Simulation summary

- GeO8Sn2Ti in Cmm2, on the lattice of HfSn2GeO8: LDA direction-averaged hole mass m_h (harmonic mean) 1.535 m_0